* antipolar Pbca-ZrO<sub>2</sub> with 12.5% of the host cations replaced by titanium, +2% biaxial strain relative to the polar phase's (001) plane, lowest-energy orientation for this phase, one Zr<sub>28</sub>Ti<sub>4</sub>O<sub>64</sub> SQS cell: r²SCAN+rVV10 effective number of nearest neighbors of Ti 6.2, average bond length l<sub>av</sub> of Ti 2.048 Å, effective number of nearest neighbors of Zr 6.8, average bond length l<sub>av</sub> of Zr 2.159 Å, effective number of nearest neighbors of O 3.4, average bond length l<sub>av</sub> of O 2.138 Å
* clean W(110), C atom (in C2H6Al; bonded to 3 H and Al, and to W of the surface) of the adsorbed product of the step AlHMe2 → AlMe2* + H*, 0.88 nm⁻² coverage: r²SCAN ΔSCF on r²SCAN+rVV10 geometries (remark: its lab check passed, but had no case like this; the product may have lower forms) binding energy of the C 1s photoemission line (zero at the Fermi level, calibrated using one measured line) 283.37 eV
* clean Mo(110) + 7.2 F/nm², recoil ejection of F from the surface, F recoil perpendicular to and away from the surface, outermost site, 3 F–Mo surface bonds, cell area 0.84 nm², 0 K: PBEsol on r²SCAN geometries (remark: the same calculation in r2SCAN missed its lab check on differences between elements' cohesive energies) E<sub>removal</sub> (neutral F to infinite separation, unrelaxed) 5.67 eV
* cubic titanium nitride (space group Fm-3m, No. 225), point defect Cd<sub>N</sub>: RPBE on r²SCAN geometries (remark: not checked against measurements) Cd impurity formation energy, referenced to bulk Cd and N<sub>2</sub> 9.42 eV
* the reaction Si3H8* → SiH3SiHSiH3* + H* on Si-terminated tetragonal WSi2(112) precovered with 4.0 N(CH3)2 per nm², 1.24 nm² cell: rev-vdW-DF2 r(Si···H) of the scissile bond in the transition structure 1.64 Å, magnitude of the imaginary frequency at the transition state in the rigid-slab approximation 266 cm⁻¹, net atomic Bader charges summed over the adsorbate in the transition state -0.19 e, zero-point vibrational energy correction to the forward reaction barrier -0.05 eV
* amorphous In-Ga-Zn oxide (In:Ga:Zn = 2:1:1), In atom (bonded to 7 O at 2.13 to 2.62 Å), defect-free, quenched sample 8: LAK on r²SCAN geometries (remark: such values missed their lab check, which had only other elements; a learned potential made the glass) indium-115 quadrupolar coupling C_Q -164 MHz
* amorphous In-Zn oxide (In:Zn = 1:2), O atom (bonded to 1 In and 3 Zn; 2.74 Å from the defect) at an O vacancy holding one H (charge -1; as H on metal; the missing O was bonded to 4 Zn; nearest metals Zn at 1.8 Å, Zn at 1.8 Å, Zn at 2.0 Å, Zn at 2.1 Å and Zn at 2.9 Å): r2SCAN (remark: such values missed their lab check; a learned potential made the glass; it may ionize in a larger cell; metals trap two of the electrons, and in HSE06 such forms are almost never as stable as charge +1) ¹⁷O C_Q 1.41 MHz, asymmetry parameter η of the electric field gradient tensor 0.68
* first intermediate in the aqueous cleavage of the Si-N bond of SiF2-NH in the ring SiF2NH(SiH2NH)3 (a cluster model of silicon nitride) by F⁻, 3 further explicit waters, etchant at 1 mol/L, associative path; at this point: adduct: ωB97M-V/SMD//B3LYP-D4 Wiberg index of the scissile Si–N bond to the leaving group 0.71, net atomic charge of the silicon centre from intrinsic atomic orbitals 1.86 e, partial charge on the leaving nitrogen from intrinsic atomic orbital analysis -1.19 e, Wiberg index of the Si–O bond just formed 0.70